PBEsol gives Ta2CrN3 [P-6] a N(E) within ~0.2 eV of EF of 0.363 states/eV per atom, a degree of spin polarisation around EF of 69.58 % and a maximum local spin moment of 1.300 μB.
optB88-vdW predicts that HgRh2Li4Si [R3m] has a N(E) within ~0.2 eV of EF of 0.402 states/eV per atom.
LDA gives NiCu3 [Cmmm] (+2.4% biaxial strain in the (100) plane, other dimensions held) a N(E) within ~0.2 eV of EF of 0.513 states/eV per atom and a mean Fermi velocity ⟨vF⟩ of 4.916 10⁵ m/s.
PBEsol gives Te [Pm-3m] a N(E) within ~0.2 eV of EF of 0.573 states/eV per atom.
PBE predicts that TaSiC2 [P63mc] has a N(E) within ~0.2 eV of EF of 0.340 states/eV per atom.
LDA gives Ti2Si2MoC5 [R3m] (-0.5% equibiaxial strain in (10-10)) a N(E) within ~0.2 eV of EF of 0.365 states/eV per atom.
PBE predicts that Ir4GeSi3 [Pm] has a N(E) within ~0.2 eV of EF of 0.498 states/eV per atom.
PBE gives CrNbN2 [Pmm2] (+2.4% strain applied along the [001] axis) a N(E) within ~0.2 eV of EF of 0.485 states/eV per atom, a mean Fermi velocity ⟨vF⟩ of 2.535 10⁵ m/s, an E(ε) − E(0) of 9.304 meV per atom and a uniaxial tensile stress (negative in compression) of 12.53 GPa.
PBEsol gives Ni2PtMn [Pmm2] a N(E) within ~0.2 eV of EF of 1.093 states/eV per atom, a mean Fermi velocity ⟨vF⟩ of 2.358 10⁵ m/s, a degree of spin polarisation around EF of -10.84 % and a maximum local spin moment of 3.433 μB.
PBEsol predicts that Sn2Co3Mn3 [P4mm] (+1.5% strain applied along the [100] axis) (remark: not the ground state) has a N(E) within ~0.2 eV of EF of 1.132 states/eV per atom, a degree of spin polarisation around EF of -28.08 %, a maximum local spin moment of 2.669 μB, an E(ε) − E(0) of 1.085 meV per atom and a uniaxial tensile stress (negative in compression) of 1.706 GPa.
PBEsol gives PbGe [P3m1] a N(E) within ~0.2 eV of EF of 0.356 states/eV per atom.
r²SCAN predicts that InAg [Pm] (-0.8% equibiaxial strain in (001)) has a N(E) within ~0.2 eV of EF of 0.282 states/eV per atom, an E(ε) − E(0) of 0.852 meV per atom and an average of the two in-plane principal stresses (tension taken as positive) of -0.750 GPa.